Simulation summary

1. Sr4IrO6 (R-3c), element: Sr: harmonic phonons in HSE06 (with PBEsol+U's Born charges) rms vibrational amplitude of strontium along a single axis at 0 K with the HSE06 hybrid functional 0.0396 Å, rms vibrational amplitude of strontium along a single axis at 298 K with the HSE06 hybrid functional 0.083 Å
2. SrSc2O4 (Pnma), element: Sr: harmonic phonons in HSE06 (as a correction to r2SCAN's) rms vibrational amplitude of strontium along a single axis at 0 K with the HSE06 hybrid functional 0.0373 Å, rms vibrational amplitude of strontium along a single axis at 298 K with the HSE06 hybrid functional 0.07 Å